DFT results

With DFT-r2SCAN, we obtain for an O atom (bonded to 4 In; 2.89 Å from the defect) at an O vacancy holding one H (charge +1; as H on metal; the missing O was bonded to 1 In, 1 Ga and 1 Zn; nearest metals In at 1.9 Å, Ga at 2.3 Å, Zn at 2.4 Å, In at 2.8 Å and In at 3.4 Å) in InGaZnO₄ with an amorphous structure (remark: such values missed their lab check; a learned potential made the glass) a ¹⁷O quadrupole coupling constant (C_Q) of 3.55 MHz and a η_Q of 0.51.